{"formula": "Sr2Pd4InGa", "sg": "C2/c", "xc": "PET-OMat-S (machine-learned potential)", "bulk modulus B [GPa]": 48}
{"formula": "Ga3BNP3", "sg": "Amm2", "case": "neutral Va_{P} (next to 2 B), 32-atom host supercell", "xc": "r2SCAN", "largest displacement of a host atom [Å]": 0.436}
{"formula": "Sr3Ga2O6", "sg": "I4/mmm", "case": "(101) surface, 11.3 Å film", "xc": "PBEsol", "ionization potential [eV]": 4.84}
{"formula": "Ti5O9", "sg": "P-1", "xc": "HSE06", "maximum local spin moment [μB]": 0.561}
{"formula": "Nb2Au", "sg": "I4/mcm", "xc": "v2-sregTM", "N(E) within ~0.4 eV of E_F [states/eV per atom]": 1.025}
{"formula": "La5CoAu2", "sg": "Pbam", "xc": "HSEsol", "calculated electronic band gap [eV]": 0.00}
{"formula": "NaYPO4F", "sg": "C2/m", "case": "Hf_{Y}, 1 in every 4 substituted", "xc": "HSE06", "calculated maximum bandgap in the neighbourhood of the Fermi energy [eV]": 5.730, "calculated highest occupied to lowest unoccupied eigenvalue gap [eV]": 1.480, "net spin magnetization integrated over the cell [μB]": 1}
{"formula": "(010)-oriented HfNbTi2C4 surface", "sg": "Cm", "case": "thickness t = 7.8 Å", "xc": "r2SCAN", "average nearest-neighbor distance ⟨d_NN⟩ [Å]": 2.119, "distance between the top and bottom atomic planes of the slab [Å]": 6.303, "minimum interatomic distance [Å]": 2.043}
{"formula": "C40 CrSi2", "case": "Zn_{Si}, 1 in every 18 substituted", "xc": "r2SCAN", "net spin magnetization integrated over the cell [μB]": 1.949, "maximum local spin moment [μB]": 0.621}
{"formula": "Y6NiBr10", "sg": "P-1", "case": "(001) surface, 8.3 Å film", "xc": "r2SCAN", "surface formation energy [J/m²]": 0.11}
{"formula": "MnRuNiGa", "sg": "F-43m", "xc": "HISS", "volume per atom [Å3/atom]": 13.0}
{"formula": "(11-20)-oriented NaBC surface", "sg": "P6_3/mmc", "case": "thickness t = 4.2 Å", "xc": "r2SCAN+D3(BJ)-ATM", "ionization potential [eV]": 3.36}
{"formula": "(110)-oriented FeNi2 surface", "sg": "I4/mmm", "case": "thickness t = 3.5 Å", "xc": "WC", "net magnetization [Bohr magnetons per atom]": 1.45}
{"formula": "(100)-oriented Au6AgIn2 surface", "sg": "P4_2/mnm", "case": "thickness t = 8.9 Å", "xc": "PBEsol", "surface formation energy [J/m²]": 1.06}
{"formula": "Mg6S5Se", "sg": "R3", "xc": "PBEsol", "volume per atom [Å3/atom]": 23.1}
{"formula": "Mg4Zn4S3O2SeTe2", "sg": "Pmm2", "xc": "r2SCAN", "remark": "doubtful: the cell and its end members may not have kept one structure", "mixing energy relative to Zn8S3O2SeTe2 and Mg8S3O2SeTe2 in the Pmm2 structure [meV atom⁻¹]": 10.07}